First-principles data

PBEsol+SOC run on Ca2LaRuO6 (P-1, triclinic) finished: maximum local spin moment = 1.959 Bohr magnetons, maximum on-site orbital magnetic moment (absolute value) = 0.030 Bohr magnetons
AM05 run on SrMnSn (P4/nmm), at 2 GPa finished: maximum local spin moment = 3.811 Bohr magnetons
HSE06+D3(BJ) run on orthorhombic copper metagermanate, under +4.5% shear between [001] and [100] finished: maximum local spin moment = 0.758 Bohr magnetons
r²SCAN run on RbCr5S8 (C2/m, monoclinic), (001)-plane biaxial strain: +0.5% finished: maximum local spin moment = 3.082 Bohr magnetons, strain-induced change in total energy = 0.387 meV/atom, direction-averaged in-plane stress σ_ip (positive for tension) = 0.720 GPa
HSE run on Fe6Al2O (Fm-3m), spins parallel finished: maximum local spin moment = 2.992 Bohr magnetons
GGA-PBEsol run on Ti5Co4Al (P4/mmm), -3% biaxial strain in the (110) plane, other dimensions held finished: maximum local spin moment = 0.495 Bohr magnetons, direction-averaged in-plane stress σ_ip (positive for tension) = -12.32 GPa
GGA-PBEsol run on ErPdO2 (R-3m, rhombohedral) finished: maximum local spin moment = 2.794 Bohr magnetons
HSE12s run on U3O8 (uranium(V,VI) oxide) (Cmmm, orthorhombic), initial space group Cmmm finished: maximum local spin moment = 0.851 Bohr magnetons
r²SCAN run on Heusler FeCo2Ge (Fm-3m, cubic), (110)-plane biaxial strain: -3%, cell clamped out of plane finished: maximum local spin moment = 3.071 Bohr magnetons, strain-induced change in total energy = 36.33 meV/atom, direction-averaged in-plane stress σ_ip (positive for tension) = -17.98 GPa
mBJ run on NaMnPO5 (P-1, triclinic) finished: maximum local spin moment = 2.395 Bohr magnetons
rVV10 run on MgCu2Cl6 (C2/m) finished: maximum local spin moment = 0.525 Bohr magnetons
HSEsol run on Co2Ga2Se5 (P-3m1) finished: maximum local spin moment = 1.384 Bohr magnetons
r²SCAN run on Na2FeGeS4 (C2, monoclinic), parallel spin alignment finished: maximum local spin moment = 3.257 Bohr magnetons
r²SCAN+rVV10 run on Cs2InCrBr6 (Fm-3m) (remark: not the ground state) finished: maximum local spin moment = 3.088 Bohr magnetons
PBEsol+SOC run on NdBi2O4Cl (P4/mmm) finished: maximum local spin moment = 2.712 Bohr magnetons, maximum on-site orbital magnetic moment (absolute value) = 1.827 Bohr magnetons
PBEsol+SOC run on RaMnTeO6 (P312, trigonal) finished: maximum local spin moment = 2.673 Bohr magnetons, maximum on-site orbital magnetic moment (absolute value) = 0.025 Bohr magnetons